First-principles data

Q: What does r2SCAN give for Ti2Mo in Pnma?
A: The wavelength at the reflectance minimum is 450 nm and the reflectance at the local minimum of the reflection spectrum is 57 %.

Task: estimate the r2SCAN+U result for SnMoF$_6$ in C2/m.
Answer: magnitude of the spin contribution to the molybdenum magnetic moment in the presence of SOC 1.10 μB and total spin magnetic moment with spin-orbit coupling 2.00 μB per formula unit

Q: What does r2SCAN give for Hf$_4$Ni$_3$P$_8$ in P$\bar{4}$m2?
A: The spectral extent of optical hyperbolicity is 0.00 eV and the absorptive part ε$_2$ of the interband dielectric function averaged from 800 to 2500 nm is 43.

Q: What does r2SCAN+U give for KPuIrO$_6$ in Imma?
A: The magnetic moment per atom is 0.08 μB/atom.

Q: What does r2SCAN give for La$_2$Mg$_{16}$Al in R3m?
A: The D(E$_F$) is 0.29 per eV per atom.

Q: What does HSE06 give for Mn$_2$As$_3$ in C2/m?
A: The computed E$_{gap}$ is 0.00 eV.

Task: estimate the r2SCAN result for Ba$_2$ZnTcO$_6$ in Fm$\bar{3}$m.
Answer: imaginary part of the interband dielectric function at 0.5 eV 1.2, imaginary part of the interband dielectric function at 0.75 eV 0.08, imaginary part of the interband dielectric function at 1 eV 0.00, imaginary part of the interband dielectric function at 1.25 eV 0.00, imaginary part of the interband dielectric function at 1.5 eV 0.00 and imaginary part of the interband dielectric function at 2 eV 1.3

Task: estimate the r2SCAN result for Mg$_2$Rh$_3$In in P4/mmm.
Answer: magnitude of C$_Q$(In) 44.4 MHz and highest-frequency In NQR line 7.40 MHz